Calculated properties

Sc6YN7 (R-3m); DFT (PBE); formation energy -1.9 eV per atom
Ta5NbN3 (Cm), +2% biaxial strain in the (001) plane; DFT (r2SCAN); density of states within about 0.2 eV of the Fermi level 0.344 states/eV per atom; energy relative to the unstrained cell 15.17 meV/atom; mean in-plane stress, positive in tension 9.393 GPa
Sr2TiRuO6 (P4/mmm), at 4.5 GPa; DFT (r2SCAN); volume 12 Å³ per atom
BaPbZr2O6 (P4/mmm); DFT (PBEsol) (remark: doubtful); electron effective mass 0.90 electron masses